| crystal | system | functional | remark | work function change upon coating [eV] |
|---|---|---|---|---|
| pristine Cu(111) | ordered monolayer of the phosphonic acid C11H26NO3P (R-PO(OH)2 → RPO3H* + ½ H2, R = 11-aminoundecyl), packing density 3.64 molecules/nm², 1 per supercell | BEEF-vdW on rev-vdW-DF2 geometries | this kind of calculation missed its lab check; such changes were mostly too negative | -1.76 |